Calculated properties

We ran r2SCAN+rVV10 with HSE06 band edges on rhombohedral GeTe(11-20) with a TaSe$_{3}$(10-1) overlayer (remark: this method failed a lab check: a barrier's change between two metals on one substrate) and found that its hole barrier is -0.16 eV.
When Ti$_{3}$NbIn$_{2}$N$_{2}$ (P3m1) is calculated with r2SCAN, the elastic constant (C11) is 278 GPa, the elastic constant (C12) is 85.5 GPa, the elastic constant (C13) is 104 GPa, the elastic constant (C33) is 281 GPa, the elastic constant (C44) is 103 GPa and the elastic constant (C14) is -0.9 GPa.
We ran r2SCAN on the 193Ir Mössbauer spectrum of W$_{2}$RuIr (Pmma) and found that its quadrupole splitting (Ir) is -0.26 mm/s, its field gradient Vzz (Ir) is -1.67 ×10²¹ V/m² and its field gradient's asymmetry (Ir) is 0.31.
When K2Ir(NH3)Cl5 (Pnma) is calculated with r2SCAN, the quadrupole coupling size (Ir) is 252 MHz and the highest NQR line (Ir) is 126 MHz.
When Ca2LaPd (Cmcm) is calculated with r2SCAN, the resistivity times mean free path along worst axis is 53.8 ×10⁻¹⁶ Ω m².
We ran r2SCAN+rVV10 on CsAuI$_{2}$ (C2/m) and found that its quadrupole coupling size (Au) is 502 MHz and its highest NQR line (Au) is 254 MHz.
When BaRh$_{2}$P$_{2}$ (I4/mmm) is calculated with r2SCAN, the thermal expansion at 300 K (a) is 17.3 ppm/K, the thermal expansion at 300 K (b) is 17.3 ppm/K and the thermal expansion at 300 K (c) is 4.3 ppm/K.
When KSr$_{3}$PtO$_{6}$ (R-3c) is calculated with r2SCAN, the spin wave stiffness is 411 meV Å² and the exchange stiffness is 1.0 pJ/m.
We ran r2SCAN+rVV10 on the 237Np Mössbauer spectrum of K$_{3}$Sc$_{2}$NpSe$_{6}$ (C2/m) and found that its isomer shift against NpAl2 (Np) is 22 mm/s.
When CuMn2O6 (P-31m) is calculated with r2SCAN, the Curie temperature is 277 K, the mean field temperature is 339 K, the Curie Weiss temperature is 339 K, the magnon bandwidth is 166 meV, the spin wave stiffness is 440 meV Å² and the exchange stiffness is 6.3 pJ/m.
When La on Ca's site in Ca4NiO6 (R-3c) (site 18e at 0.37 0 0.25, in equilibrium with the phases into which the crystal would decompose) is calculated with r2SCAN with HSE06 band edges (remark: further charges may be stable), the formation energy with Fermi level in mid gap is 0.31 eV.
We ran r2SCAN on V$_{3}$GaC (Cmcm) and found that its lowest plasmon is 19.14 eV and its width of hyperbolic range is 0.00 eV.
When the 193Ir Mössbauer spectrum of V$_{3}$NiIr$_{2}$ (Cmmm) is calculated with r2SCAN, the quadrupole splitting (Ir) is 0.79 mm/s, the field gradient Vzz (Ir) is 5.09 ×10²¹ V/m² and the field gradient's asymmetry (Ir) is 0.28.
When V$_{3}$MoMn$_{2}$ (P4/mmm) is calculated with r2SCAN (remark: may be wrong, to judge by measurements), the slowest magnon speed is 140 km/s.
When scandium iridium chloride (Sc4IrCl4) (No. 15) is calculated with r2SCAN, the field gradient Vzz (Ir) is 23.2 ×10²¹ V/m², the field gradient's asymmetry (Ir) is 0.03, the quadrupole coupling size (Ir) is 458 MHz and the highest NQR line (Ir) is 229 MHz.
We ran r2SCAN+U on MnRhSbO6 (C2/c) and found that its states at the Fermi level per eV per atom of its element (Mn 3d) is 0.20, its states at the Fermi level per eV per atom of its element (Rh 4d) is 1.26, its states at the Fermi level per eV per atom of its element (Sb 5s) is 0.015, its states at the Fermi level per eV per atom of its element (Sb 5p) is 0.021 and its states at the Fermi level per eV per atom of its element (O 2p) is 0.23.
We ran r2SCAN with HSE06 band edges on lanthanum replacing barium (LaBa) in BaGa$_{2}$Ge$_{2}$O$_{8}$ (P2$_{1}$/c) (at the allowed chemical potentials that minimize its formation energy) (remark: further charges may be stable) and found that its formation energy with Fermi level in mid gap is -0.15 eV.
When Cs$_{2}$N$_{2}$Br (C2/m) is calculated with r2SCAN+rVV10 shifted to the HSE06 gap, the refractive index at 589 nm is 0.65.
We ran r2SCAN with HSE06 band edges on aluminum replacing tin (AlSn) in CdSnF$_{6}$ (R-3) (at the allowed chemical potentials that minimize its formation energy) (remark: further charges may be stable) and found that its formation energy with Fermi level in mid gap is 1.01 eV.
When hydrogen in an interstitial position (H$_{\mathrm{i}}$) in half-Heusler ScPtSb is calculated with HSE06, the transition level above valence band (+1/-1) is 0.19 eV and the transition level below conduction band (+1/-1) is 0.75 eV.
We ran r2SCAN+rVV10 on thallium yttrium uranium selenide (Tl3Y3USe8) (No. 166) and found that its net moment is 0.13 μB per atom.
When Ir$_{2}$Zn$_{5}$ (C2/c) is calculated with r2SCAN, the field gradient Vzz (Ir) is -9.84 ×10²¹ V/m², the field gradient's asymmetry (Ir) is 0.96, the quadrupole coupling size (Ir) is 194 MHz and the highest NQR line (Ir) is 111 MHz.
We ran r2SCAN with HSE06 band edges on niobium replacing zirconium (NbZr) in t-zirconium(IV) oxide (at the allowed chemical potentials that minimize its formation energy) and found that its formation energy with Fermi level in mid gap is -0.81 eV.
We ran r2SCAN+SOC on YTi (Pbcm) and found that its orbital moments (spins along b, Y) is -0.003 μB, its orbital moments (spins along c, Y) is -0.002 μB and its orbital moments (spins along c, Ti) is -0.014 μB.
When Rb$_{3}$Fe$_{2}$H$_{9}$ (P6$_{3}$/mmc) is calculated with HSE06, the calculated band gap is 2.98 eV.
When Ca$_{8}$Ir$_{2}$Au (Cm) is calculated with r2SCAN, the quadrupole coupling size (Au) is 137 MHz and the highest NQR line (Au) is 78.9 MHz.
We ran r2SCAN+rVV10 on Ba$_{2}$Ni$_{2}$Si (R-3m) and found that its field gradient's asymmetry (Ba) is 0.00 and its field gradient's asymmetry (Si) is 0.00.
When LaIrGe (P6$_{3}$/mmc) is calculated with r2SCAN, the field gradient Vzz (Ir) is 28.1 ×10²¹ V/m² and the field gradient's asymmetry (Ir) is 0.00.
We ran HSE06+SOC on NbNiTe$_{5}$ (Cmcm) and found that its undoped Seebeck coefficient (c, 300 K) is -10 μV/K, its undoped Seebeck coefficient (c, 600 K) is -19 μV/K and its undoped Seebeck coefficient (c, 900 K) is -30 μV/K.
When NaBiCu$_{2}$F$_{8}$ (I422) is calculated with r2SCAN, the rms displacement along one axis at 298 K (Na) is 0.121 Å, the rms displacement along one axis at 298 K (Bi) is 0.085 Å, the rms displacement along one axis at 298 K (Cu) is 0.099 Å and the rms displacement along one axis at 298 K (F) is 0.129 Å.
We ran r2SCAN on Sr$_{3}$ScHf$_{2}$O$_{9}$ (P-3m1) and found that its Curie temperature is 70 K, its spin wave stiffness is 427 meV Å² and its exchange stiffness is 0.79 pJ/m.
When holes in CaBi$_{6}$O$_{4}$(PO$_{4}$)$_{4}$ (P-1) is calculated with r2SCAN+SOC (remark: The holes are so heavy that they may hop rather than move in bands, which the calculation assumes), the highest power factor over relaxation time (600 K) is 10 ×10¹⁰ W/(m K² s) and the highest power factor over relaxation time (900 K) is 11 ×10¹⁰ W/(m K² s).